Calculated properties

A (11-20)-oriented surface of TiNbAlC (titanium niobium aluminum carbide) (P-6m2) (7.7 Å film) was studied in GGA-PBE, where its DOS near E$_F$ (about ±0.2 eV) equals 0.593 states/eV per atom.
MgHgSe$_2$ (magnesium mercury selenide) (P-4m2) was studied in PBEsol+D3(BJ), where its m$_e$* equals 0.09 mₑ.